Calculated properties

sodium praseodymium oxide NaPrO2 (No. 141)
functional: DFT (r2SCAN)
compression modulus: 90 GPa

potassium protactinium plutonium oxide K4PaPu3O12 (No. 229)
functional: r2SCAN+U
calculated band gap Eg: 1.69 eV

CaLaCuZn (F-43m)
functional: DFT (r2SCAN)
R(450 nm): 51 %
R(550 nm): 53 %
R(633 nm): 51 %
R(650 nm): 51 %

LaAu3In4 (P4/mmm)
functional: DFT (r2SCAN)
lanthanum 5d density of states at the Fermi energy per eV per lanthanum atom: 0.78
lanthanum 4f density of states at the Fermi energy per eV per lanthanum atom: 0.16
gold 5d density of states at the Fermi energy per eV per gold atom: 0.076
indium 5s density of states at the Fermi energy per eV per indium atom: 0.051
indium 5p density of states at the Fermi energy per eV per indium atom: 0.38

Y4ScS7 (Cm)
functional: DFT (r2SCAN)
Vzz at the Sc nucleus: 0.57 ×10²¹ V/m²
ηQ(Sc): 0.20
magnitude of CQ(Sc): 3.01 MHz
max. NQR freq. (Sc): 0.642 MHz

KCaScBr6 (P-31c)
functional: r2SCAN+rVV10 shifted to the HSE06 gap
photon energy at which the direct absorption coefficient reaches 1 μm⁻¹: 4.84 eV
calculated blueshift of the absorption onset from the bandgap: 0.02 eV
photon energy at which the direct absorption coefficient reaches 10 μm⁻¹: 4.87 eV
α_direct at λ = 589 nm: 0.00 per μm
ideal solar conversion efficiency of a 0.5 micron thick PV cell without phonon-assisted absorption: 0.0 %

orthorhombic LiMgN
functional: DFT (r2SCAN)
effective mass of holes in the b direction: 0.84 m0
hole effective mass along the c axis: 1.8 m0
hole effective mass along the a axis: 4.9 m0

silver copper selenide Ag3CuSe2 (No. 72)
functional: DFT (r2SCAN)
Cu–Se nearest-neighbor distance: 2.35 angstrom
Ag–Se nearest-neighbor distance: 2.55 angstrom